{"formula": "ordered W0.5Mo0.5", "sg": "Cmmm, No. 65", "xc": "DFT-LDA", "electronic density of states near the Fermi level (within about 0.2 eV) [states/eV per atom]": 0.550}
{"formula": "ZrSiO4", "sg": "P2", "xc": "r2SCAN meta-GGA", "theoretical band-gap energy [eV]": 5.11, "experimental value": "ZrSiO4 (amorphous): band gap = 6.0 eV"}
{"formula": "BaPbSn2O6", "sg": "P4/mmm", "xc": "LDA+U", "electron effective mass [m_e]": 0.23}
{"formula": "LiInTe2", "sg": "R3m", "xc": "SevenNet-0 (machine-learned potential)", "formation energy from the elements [eV atom⁻¹]": -0.59}
{"formula": "Ti3Mo3Co7", "sg": "R3m", "xc": "MACE-MPA-0 (machine-learned potential)", "polycrystalline shear modulus in the Voigt-Reuss-Hill approximation [GPa]": 65.86, "Young's modulus E in the Hill approximation [GPa]": 176.7, "elastic stiffness constant C11 [GPa]": 299.6, "elastic stiffness constant C12 [GPa]": 153.7, "elastic stiffness constant C13 [GPa]": 127.3, "elastic stiffness constant C33 [GPa]": 264.1}
{"formula": "rutile GeO2", "sg": "P42/mnm, No. 136", "xc": "PBE0", "theoretical min. direct gap [eV]": 3.808, "experimental value": "band gap = 4.6 eV (rutile)"}
{"formula": "PtWSe4", "sg": "Pmn21, No. 31", "xc": "rev-vdW-DF2", "theoretical density [g/cm³]": 9.023, "⟨d_NN⟩ [angstrom]": 2.514, "unit-cell parameter a [angstrom]": 3.472, "lattice constant b [angstrom]": 6.055, "unit cell dimension c [angstrom]": 12.16, "⟨d⟩ from the Pt site to its 6 NNs [angstrom]": 2.599}
{"formula": "ordered Hf0.375Ti0.625N", "sg": "Pmmm, No. 47", "xc": "SevenNet-l3i5 (machine-learned potential)", "formation energy from the elements [eV atom⁻¹]": -1.75}